Simulation summary

Calculations on a surface Zr atom (bonded to 6 O, and to Cl of the adsorbate; 1.6 Å below the adsorbate-free surface's top heavy atom; one of 2 alike) beside intact adsorbed HfCl4 on OH-terminated m-ZrO2(-111) (4.5 bridging OH nm⁻²) (coverage 0.75 per nm²) with r²SCAN on r²SCAN+rVV10 geometries (remark: a bond of the surface opens) yield a Bader charge of Zr (ground state) of 2.63 e, a Bader charge of Zr (with the core hole, counting its charge) of 2.67 e and a range of the initial-state Zr 3d5/2 shifts over the like atoms (highest less lowest) of 0.08 eV.